First-principles data

α-copper gallium oxide (ε_biax = +1.2% in the (0001) plane) was studied in PBEsol (remark: doubtful), where its c-axis phonon thermal conductivity κph at T = 300 K equals 36.86 W/m·K and its average κL at 300 K (isotopically pure) equals 24.57 W/m·K.
Within PET-MAD-S 1.6 (machine-learned potential), barium metal in Im-3m, cubic (+1.2% strain applied along the [111] axis) is found to have an energy relative to the unstrained structure of 0.524 meV atom⁻¹ and a tension-positive uniaxial stress of 0.217 GPa.